- MgBeO₂ in Pna2₁: r2SCAN meta-GGA C44 103 GPa, C55 79.8 GPa, C66 90.3 GPa
- CaMg2CrN4 in Pmn21: r2SCAN meta-GGA C11 194 GPa, C12 122 GPa, C13 101 GPa, C22 164 GPa, C23 68.9 GPa, C33 172 GPa
- Cu2MnSiS4 in Pmn21: r²SCAN and PBEsol+U C11 126 GPa, C12 62.0 GPa, C13 56.2 GPa, C22 118 GPa, C23 53.4 GPa, C33 149 GPa
- Ba₂Ca₂SbAsO in I4mm: r²SCAN+rVV10 and r²SCAN C11 95.4 GPa, C12 34.5 GPa, C13 22.7 GPa, C33 82.6 GPa, C44 22.8 GPa, C66 54.9 GPa